Calculated properties

With DFT-r2SCAN, we obtain for an O atom (bonded to 1 In, 2 Ga and 1 Zn; 3.23 Å from the defect) at an O vacancy with one H 2.3 Å away (charge +1; as H on metal; the missing O was bonded to 1 In, 1 Ga and 2 Zn; the metals nearest to the vacant site are Ga at 2.0 Å, Zn at 2.2 Å, Zn at 2.4 Å, In at 3.0 Å and Ga at 3.1 Å) in InGaZnO4 with an amorphous structure (remark: not checked against measurements; a learned potential made the glass; without the cell's charged background, about 0.2 eV higher per unit of positive charge; with the core hole its sign may differ) an initial-state O 1s binding-energy shift (relative to its element's mean in the defect-free film) of 0.39 eV and an initial-state O 1s binding-energy shift (relative to the same atom without the defect) of 0.07 eV.
With DFT-r2SCAN, we obtain for an O atom (bonded to 1 In and 3 Zn; 2.59 Å from the defect) at two interstitial H from a split H2 (charge 0; as one H on metal and a hydroxyl; the metals nearest to either H are Zn at 1.6 Å, Zn at 1.7 Å, Zn at 2.5 Å, Zn at 2.5 Å and In at 2.7 Å) in amorphous In-Zn oxide (In:Zn = 1:3) (remark: not checked against measurements; a learned potential made the glass; includes a lasting rearrangement of the glass; with the core hole its sign may differ) an initial-state O 1s binding-energy shift (relative to its element's mean in the defect-free film) of -0.13 eV and an initial-state O 1s binding-energy shift (relative to the same atom without the defect) of -0.59 eV.
Calculations on an O atom (bonded to 2 In and 2 Zn; 3.36 Å from the defect) at an O vacancy (charge 0; the missing O was bonded to 4 Zn; nearest metals Zn at 1.5 Å, Zn at 1.6 Å, Zn at 1.7 Å, Zn at 2.9 Å and Zn at 3.2 Å) in amorphous In-Ga-Zn-O (In:Ga:Zn = 5:1:6) with DFT-r2SCAN (remark: not checked against measurements; a learned potential made the glass; with the core hole its sign may differ) yield an initial-state O 1s binding-energy shift (relative to its element's mean in the defect-free film) of -0.14 eV and an initial-state O 1s binding-energy shift (relative to the same atom without the defect) of 0.03 eV.
Calculations on an O atom (bonded to 4 In; 3.52 Å from the defect) at interstitial H (charge -1; as H on metal; nearest metals Zn at 1.8 Å, In at 1.9 Å, In at 2.9 Å, In at 3.3 Å and In at 3.4 Å) in amorphous In-Ga-Zn-O (In:Ga:Zn = 10:1:1) with DFT-r2SCAN (remark: not checked against measurements; a learned potential made the glass; the structure isn't a minimum in HSE06; usually not the lowest form at this charge; without the cell's charged background, about 0.2 eV higher per unit of positive charge; with the core hole its sign may differ) yield an initial-state O 1s binding-energy shift (relative to its element's mean in the defect-free film) of 0.25 eV and an initial-state O 1s binding-energy shift (relative to the same atom without the defect) of 0.01 eV.
With DFT-r2SCAN, we obtain for an O atom (bonded to 4 In; 2.88 Å from the defect) at an O vacancy (charge +2; the missing O was bonded to 3 In; nearest metals In at 2.1 Å, In at 2.2 Å, In at 2.4 Å, In at 2.8 Å and In at 3.3 Å) in amorphous In2O3 (remark: not checked against measurements; a learned potential made the glass; without the cell's charged background, about 0.2 eV higher per unit of positive charge; with the core hole its sign may differ) an initial-state O 1s binding-energy shift (relative to its element's mean in the defect-free film) of 0.45 eV and an initial-state O 1s binding-energy shift (relative to the same atom without the defect) of 0.17 eV.
Calculations on an O atom (bonded to 4 In; to 3 In without the defect; 3.24 Å from the defect) at interstitial H (charge +1; as a hydroxyl; nearest metals In at 2.7 Å, Zn at 2.9 Å, In at 3.0 Å, Zn at 3.0 Å and In at 3.0 Å) in amorphous In-Ga-Zn oxide (In:Ga:Zn = 2:2:1) with DFT-r2SCAN (remark: not checked against measurements; a learned potential made the glass; includes a lasting rearrangement of the glass; without the cell's charged background, about 0.2 eV higher per unit of positive charge; with the core hole its sign may differ) yield an initial-state O 1s binding-energy shift (relative to its element's mean in the defect-free film) of -0.29 eV and an initial-state O 1s binding-energy shift (relative to the same atom without the defect) of 0.51 eV.
With DFT-r2SCAN, we obtain for an O atom (bonded to 2 Ga and 1 Zn; 3.56 Å from the defect) at an O vacancy holding two H (charge 0; as two H on metals; the missing O was bonded to 2 Ga and 2 Zn; nearest metals Zn at 1.7 Å, Ga at 2.0 Å, Ga at 2.2 Å, Zn at 2.4 Å and Zn at 3.5 Å) in amorphous Ga-Zn-O with Ga:Zn = 2:1 (remark: not checked against measurements; a learned potential made the glass; with the core hole its sign may differ) an initial-state O 1s binding-energy shift (relative to its element's mean in the defect-free film) of 0.17 eV and an initial-state O 1s binding-energy shift (relative to the same atom without the defect) of 0.15 eV.
With DFT-r2SCAN, we obtain for an O atom (bonded to 2 In and 1 Zn; 3.98 Å from the defect) at interstitial H (charge +1; as a hydroxyl; nearest metals Zn at 2.4 Å, Ga at 2.5 Å, Zn at 2.5 Å, In at 2.9 Å and In at 3.1 Å) in amorphous In-Ga-Zn oxide (In:Ga:Zn = 3:2:1) (remark: not checked against measurements; a learned potential made the glass; without the cell's charged background, about 0.2 eV higher per unit of positive charge; with the core hole its sign may differ) an initial-state O 1s binding-energy shift (relative to its element's mean in the defect-free film) of -0.17 eV and an initial-state O 1s binding-energy shift (relative to the same atom without the defect) of 0.08 eV.
With DFT-r2SCAN, we obtain for an O atom (bonded to 2 Ga and 1 Zn; 3.39 Å from the defect) at an O vacancy holding two H (charge 0; as two H on metals; the missing O was bonded to 3 Ga; nearest metals Ga at 1.9 Å, Ga at 2.1 Å, Ga at 2.6 Å, Ga at 3.0 Å and Ga at 3.4 Å) in amorphous Ga-Zn-O with Ga:Zn = 5:1 (remark: not checked against measurements; a learned potential made the glass; with the core hole its sign may differ) an initial-state O 1s binding-energy shift (relative to its element's mean in the defect-free film) of 0.00 eV and an initial-state O 1s binding-energy shift (relative to the same atom without the defect) of 0.02 eV.
With DFT-r2SCAN, we obtain for an O atom (bonded to 3 In and 1 Zn; 2.43 Å from the defect) at an O vacancy holding one H (charge -1; as H on metal; the missing O was bonded to 1 In, 1 Ga and 1 Zn; nearest metals Ga at 1.5 Å, In at 1.8 Å, Zn at 2.1 Å, In at 3.6 Å and In at 3.6 Å) in amorphous In-Ga-Zn oxide (In:Ga:Zn = 2:1:1) (remark: not checked against measurements; a learned potential made the glass; it may ionize in a larger cell; metals trap two of the electrons, and in HSE06 such forms are almost never as stable as charge +1; without the cell's charged background, about 0.2 eV higher per unit of positive charge; with the core hole its sign may differ) an initial-state O 1s binding-energy shift (relative to its element's mean in the defect-free film) of 0.10 eV and an initial-state O 1s binding-energy shift (relative to the same atom without the defect) of -0.41 eV.
With DFT-r2SCAN, we obtain for an O atom (of a hydroxyl; neighbours Ga at 2.24 Å (which has 6 O), In at 2.26 Å (5 O), In at 2.28 Å (6 O); H at 0.969 Å; 0.97 Å from the defect) at interstitial H (charge -1; as a hydroxyl; nearest metals Ga at 2.4 Å, In at 2.6 Å, In at 2.7 Å, In at 2.8 Å and In at 2.9 Å) in amorphous In-Ga-O with In:Ga = 3:1 (remark: not checked against measurements; a learned potential made the glass; metals trap two of the electrons, and in HSE06 such forms are almost never as stable as charge +1; includes a lasting rearrangement of the glass; without the cell's charged background, about 0.2 eV higher per unit of positive charge; with the core hole its sign may differ) an initial-state O 1s binding-energy shift (relative to its element's mean in the defect-free film) of 0.76 eV and an initial-state O 1s binding-energy shift (relative to the same atom without the defect) of 1.49 eV.
With DFT-r2SCAN, we obtain for an O atom (bonded to 3 In and 1 Zn; 3.36 Å from the defect) at an O vacancy with one H 3.8 Å away (charge -1; as H on metal; the missing O was bonded to 3 In and 1 Zn; the metals nearest to the vacant site are Zn at 1.8 Å, In at 1.8 Å, In at 2.2 Å, Zn at 2.9 Å and In at 3.2 Å) in amorphous In-Zn-O with In:Zn = 2:1 (remark: not checked against measurements; a learned potential made the glass; it may ionize in a larger cell; metals trap two of the electrons, and in HSE06 such forms are almost never as stable as charge +1; without the cell's charged background, about 0.2 eV higher per unit of positive charge; with the core hole its sign may differ) an initial-state O 1s binding-energy shift (relative to its element's mean in the defect-free film) of 0.30 eV and an initial-state O 1s binding-energy shift (relative to the same atom without the defect) of 0.10 eV.
With DFT-r2SCAN, we obtain for an O atom (bonded to 1 In, 1 Ga and 1 Zn; 3.25 Å from the defect) at an O vacancy holding one H (charge +1; as H on metal; the missing O was bonded to 1 In and 2 Ga; nearest metals Ga at 2.1 Å, In at 2.5 Å, Ga at 2.6 Å, Ga at 3.2 Å and Ga at 3.4 Å) in amorphous In-Ga-Zn-O (In:Ga:Zn = 1:4:1) (remark: not checked against measurements; a learned potential made the glass; without the cell's charged background, about 0.2 eV higher per unit of positive charge; with the core hole its sign may differ) an initial-state O 1s binding-energy shift (relative to its element's mean in the defect-free film) of -0.33 eV and an initial-state O 1s binding-energy shift (relative to the same atom without the defect) of 0.28 eV.
With DFT-r2SCAN, we obtain for an O atom (bonded to 1 Ga and 2 Zn; 2.85 Å from the defect) at an O vacancy holding one H (charge -1; as H on metal; the missing O was bonded to 4 Zn; nearest metals Zn at 1.8 Å, Zn at 1.8 Å, Zn at 2.0 Å, Zn at 2.2 Å and Ga at 3.1 Å) in amorphous Ga-Zn-O with Ga:Zn = 1:2 (remark: not checked against measurements; a learned potential made the glass; it may ionize in a larger cell; metals trap two of the electrons, and in HSE06 such forms are almost never as stable as charge +1; without the cell's charged background, about 0.2 eV higher per unit of positive charge; with the core hole its sign may differ) an initial-state O 1s binding-energy shift (relative to its element's mean in the defect-free film) of -0.56 eV and an initial-state O 1s binding-energy shift (relative to the same atom without the defect) of -0.15 eV.
Calculations on an O atom (bonded to 2 In and 2 Zn; 2.47 Å from the defect) at interstitial H (charge -1; as H on metal; nearest metals Zn at 1.6 Å, In at 1.9 Å, Zn at 2.1 Å, Zn at 2.6 Å and Zn at 3.2 Å) in amorphous In-Zn oxide (In:Zn = 1:2) with DFT-r2SCAN (remark: not checked against measurements; a learned potential made the glass; usually not the lowest form at this charge; without the cell's charged background, about 0.2 eV higher per unit of positive charge; with the core hole its sign may differ) yield an initial-state O 1s binding-energy shift (relative to its element's mean in the defect-free film) of -0.03 eV and an initial-state O 1s binding-energy shift (relative to the same atom without the defect) of -0.12 eV.
With DFT-r2SCAN, we obtain for an O atom (bonded to 1 In and 2 Ga; 2.95 Å from the defect) at an O vacancy (charge +2; the missing O was bonded to 1 In and 2 Ga; nearest metals In at 2.4 Å, Ga at 2.4 Å, Zn at 2.7 Å, Zn at 2.8 Å and Zn at 3.0 Å) in amorphous In-Ga-Zn-O (In:Ga:Zn = 1:2:1) (remark: not checked against measurements; a learned potential made the glass; without the cell's charged background, about 0.2 eV higher per unit of positive charge; with the core hole its sign may differ) an initial-state O 1s binding-energy shift (relative to its element's mean in the defect-free film) of -0.54 eV and an initial-state O 1s binding-energy shift (relative to the same atom without the defect) of -0.06 eV.